Eu$_{2}$NBr [P6$_{3}$/mmc] / r2SCAN / calculated density: 7.41 g/cm3 / E$_{hull}$ (compound itself excluded from the hull): 15 meV/atom / cohesive energy per atom: 4.22 eV/atom / total density of states (TDOS) at E$_{F}$: 0.53 per eV per atom
RbAgTe$_{2}$ [I4/mmm] / r²SCAN+rVV10 / E$_{form}$: -0.58 eV/atom